Simulation summary

Q: What does DFT (r2SCAN) give for the recoil ejection of HfF from the surface of fluorinated monoclinic HfO2(-111) surface with 18.3 F atoms per nm² (outward-normal kick to the whole HfF group, 4 Hf-O and 4 Hf-F bonds to the surface, Hf 2.02 Å below the highest atom, 1.31 nm² cell, 0 K)?
A: The mean length of its Hf-O bonds to the surface before the kick is 2.35 Å, the mean length of its Hf-F bonds to the surface before the kick is 2.21 Å, the initial Hf-F bond length within the group is 1.88 Å, the summed Bader atomic charges of the moiety before the momentum kick is 2.09 e, the Bader charge on the kicked Hf atom before the kick is 2.74 e and the average Bader charge on the bonded F neighbours prior to recoil is -0.74 e.